DFT results

Sb at an Cu site in a-Cu50Zr50, averaged over sites / PBEsol on r²SCAN geometries (remark: not checked against measurements; a learned potential made the glass; only 1 site gave a value; sites were chosen for an easy hop of the host's atom) / energy barrier for hopping into an adjacent Cu vacancy 1.92 eV
B at an Cu site in a-Cu50Zr50, averaged over sites / RPBE on r²SCAN geometries (remark: not checked against measurements; a learned potential made the glass; only 2 sites gave a value; sites were chosen for an easy hop of the host's atom) / energy barrier for hopping into an adjacent Cu vacancy 1.15 eV